Calculated properties

pristine Ru(0001), reaction Ru(chd)(CO)3 → Ru(chd)(CO)2* + CO* (Ru(chd)(CO)3 = tricarbonyl(1,3-cyclohexadiene)ruthenium) at a full inhibitor layer of butanal (bound by butanal → C4H7O* + ½ H2; 3.8 per nm²), cell footprint 1.57 nm² | optB88-vdW//r2SCAN+rVV10 (remark: not checked against measurements; a product has no bond to the surface, and might desorb) | ΔE, separated reactants → adsorbed products: -0.88 eV
dissociation of adsorbed BH into adsorbed B and H on Ir(211) with 14.6 preadsorbed F atoms per nm², 1.09 nm² of surface per periodic cell | RPBE//rev-vdW-DF2 (remark: not checked against measurements; the layer rearranges into a higher form than its reference, and a lower one may exist; an adsorbed state may be short-lived; the layer has a lower arrangement that the search missed; the products may have a lower form, or attract) | ΔE_rxn (species adsorbed separately): 1.21 eV